[HSE06 hybrid DFT] CsTl2F3 in P-3m1: theoretical band gap = 4.1 eV
[r2SCAN meta-GGA] Ti2TaVC4 in I4/mmm, No. 139: bulk modulus = 295 GPa
[r2SCAN meta-GGA] Co2BeSi in P2_1, No. 4: density = 6.53 g/cm³, energy above competing phases = 186 meV/atom, cohesive energy = 4.79 eV/atom, states at Fermi level = 0.64 per eV per atom
[r2SCAN meta-GGA] Hg2As3Cl in C2/c, No. 15: density = 7.22 g/cm³, energy above competing phases = -28 meV/atom, cohesive energy = 2.08 eV/atom